First-principles data

- Ir₅Sn₇ in No. 107: DFT-r2SCAN average net Bader charge per Ir atom -1.08 e, average net Bader charge per Sn atom 0.77 e